Simulation summary

Within collision-limit rate theory on ωB97M-V//ωB97X-D3(BJ), the gas-phase ligand exchange Sc(Me-amd)Cp2 + AlH3 → ScHCp2 + AlH2(Me-amd) (Me-amd: N,N'-dimethylacetamidinate) (remark: not checked against measurements; no saddle was found, and the real rate may be far lower; one step's saddle wasn't found in DFT; the pair may be trapped as a complex) is found to have an upper bound on log10(reaction probability per collision) at 100 °C (high-pressure limit) of -0.1, an upper bound on log10(reaction probability per collision) at 200 °C (high-pressure limit) of -0.1 and an upper bound on log10(reaction probability per collision) at 300 °C (high-pressure limit) of -0.1.